Computed values

cubic MgZrRhNi (F4̄3m), neutral Rh-on-Zr antisite, 32 atoms per supercell, pure elements as reference
functional: DFT-r2SCAN
defect formation enthalpy ΔH_f: 1.61 eV

monoclinic VOF₃ (P2₁/c), 2D sheet, 2 layers thick
functional: rVV10
electron affinity χ: 6.61 eV

(110) tetragonal ordered Ga₀.₅Al₀.₅Sb surface (I4̄2d), d_slab = 13.0 Å
functional: DFT-r2SCAN
electron affinity χ: 4.00 eV

GaNbO4 (P2/c)
functional: DFT-PBEsol
Debye characteristic temperature from elastic data: 554.8 K

(001) cubic HfB₁₂ surface (Fm3̄m), d_slab = 7.3 Å
functional: DFT (LDA)
surface energy: 4.18 J/m²

chalcopyrite CuAlS₂ (I4̄2d), Pt atom occupying an Al lattice site, substituted fraction x = 1/8
functional: r2SCAN+D3(BJ)-ATM
remark: doubtful: the moment doesn't fit the electron count, so bands are partly filled on this k-mesh
total spin moment m_s of the cell: 1.667 Bohr magnetons
largest local spin magnetic moment μ_spin: 0.506 Bohr magnetons

trigonal Ga₃Al₁₉In₂Sb₂₄ (P31m), middle pair
functional: DFT-PBEsol
defect pairing energy (negative when pairing is favourable): -0.026 eV

Bi2Te3-type In2Te3 (R-3m), Ta substituting for In, 1 in 14
functional: rVV10
N(E) within ~0.4 eV of E_F: 0.384 states/eV per atom

chalcopyrite-type ZnSnP₂, Mg atom occupying a Zn lattice site, substituted fraction x = 1/8
functional: DFT-r2SCAN
remark: doubtful
energy of substitution: -0.45 eV

triclinic ordered InGaSe₂.₅Te₀.₅ (P1), neutral Se vacancy (site 1 of 5), 30 atoms per supercell, pure elements as reference
functional: r2SCAN+D3(BJ)
defect formation enthalpy ΔH_f: 1.11 eV

(101̄0) hexagonal Hf₂Zr₇ surface (P6̄2m), d_slab = 22.4 Å
functional: DFT-HSE06
work function φ: 4.27 eV

Ag2CrGaF8 (Cmmm)
functional: DFT-r2SCAN
m_e*: 0.58 m_e

(110) tetragonal Pt₄Pd₅Zn₄ surface (I4/m), d_slab = 6.8 Å
functional: DFT-HSE06
remark: doubtful: it includes the strain energy of another functional's geometry
surface energy: 1.74 J/m²

tetragonal Y₂Pd₃CuGa₄ (P4̄m2), neutral Y-on-Pd antisite (4-fold site), 30 atoms per supercell, pure elements as reference
functional: DFT-HSE06
remark: doubtful: it includes the strain energy of another functional's geometry
defect formation enthalpy ΔH_f: 1.95 eV

orthorhombic Mg₂Cu₅Ga₄ (Fmmm), neutral Cu-on-Mg antisite, cell size N_atoms = 33
functional: DFT-PBEsol
avg. 1NN radial relaxation around the defect (+ outward, − inward): -0.048 Å
largest displacement of a host atom: 0.734 Å

hexagonal Y₃MnAl₃Si₂ (P6̄2m), Sc atom occupying an Y lattice site, substituted fraction x = 1/9
functional: DFT-PBEsol
remark: not the ground state
energy of substitution: 0.15 eV

monoclinic Y₃Zn₉Al₂ (C2/m), Cd atom occupying an Al lattice site, substituted fraction x = 1/4
functional: DFT-r2SCAN
N(E) within ~0.4 eV of E_F: 0.418 states/eV per atom

(100) tetragonal MgGa₂GeN₄ surface (I4̄2m), d_slab = 9.2 Å
functional: DFT-r2SCAN
mean NN distance: 1.873 Å
slab thickness d between the centres of the outermost atoms: 8.980 Å
minimum interatomic distance: 1.793 Å

rhombohedral ordered Cs₀.₅Rb₀.₅TcF₆ (R3̄m)
functional: DFT (LDA)
remark: doubtful: it includes the strain energy of another functional's geometry
mixing enthalpy with respect to R3̄m CsTcF₆ and R3̄m RbTcF₆: 1.517 meV atom⁻¹

ZrO2 (P42/nmc), Au substituting for Zr, 1 in 16
functional: vdW-DF-cx
total spin moment m_s of the cell: 1 Bohr magnetons
largest local spin magnetic moment μ_spin: 0.347 Bohr magnetons

PdCuSn4 (Fmmm), neutral Cu-on-Sn antisite, 24-atom cell
functional: HISS
N(E) within ~0.4 eV of E_F: 0.329 states/eV per atom

tetragonal CePdAl₃ (I4mm), neutral Ce self-interstitial, cell size N_atoms = 25
functional: DFT-PBEsol
largest displacement of a host atom: 1.191 Å

monoclinic MgIn₂ (C2/c)
functional: vdW-DF3-opt2
remark: doubtful: it includes the strain energy of another functional's geometry
ΔH_f: -0.06 eV/atom

hexagonal Mg₁₅Sc (P6̄m2)
functional: DFT-r2SCAN
N(E) within ~0.4 eV of E_F: 0.457 states/eV per atom

tetragonal VNi (P4/nmm), neutral Ni-on-vanadium antisite, supercell of 32 atoms, under nickel-rich conditions
functional: DFT-r2SCAN
defect formation enthalpy ΔH_f: 0.48 eV

(101̄0) ζ′-Au₅Sn surface, d_slab = 5.9 Å
functional: DFT-r2SCAN
remark: doubtful: it includes the strain energy of another functional's geometry
surface energy: 0.71 J/m²

(100) tetragonal BaZn₂InSn surface (P4/nmm), d_slab = 9.3 Å
functional: v2-sregTM
work function φ: 3.56 eV

Hf3Co2Au3 (P-62m), Pt substituting for Au, 1 in 9
functional: DFT-r2SCAN
cell length a: 6.959 Å
c: 3.183 Å
average bond length at the dopant site (12 nearest neighbors): 2.911 Å
relative variation of the volume per atom: -0.636 %

hexagonal PdAu₃Cu₂In₃ (P6̄2m)
functional: DFT-r2SCAN
N(E) within ~0.4 eV of E_F: 0.330 states/eV per atom

(112̄0) hexagonal La₂PdNiSb₂ surface (P6̄m2), d_slab = 9.0 Å
functional: DFT-HSE06
calculated bandgap energy: 0.57 eV

(0001) rhombohedral ZrTi₆Ge₄ surface (R3̄m), d_slab = 21.1 Å
functional: DFT-r2SCAN
mean NN distance: 2.689 Å
slab thickness d between the centres of the outermost atoms: 19.69 Å
minimum interatomic distance: 2.661 Å

A15 Mo3Ge (Pm-3n), Cu substituting for Ge, 1 in 8
functional: DFT (LDA)
remark: doubtful: it includes the strain energy of another functional's geometry
energy of substitution: 0.89 eV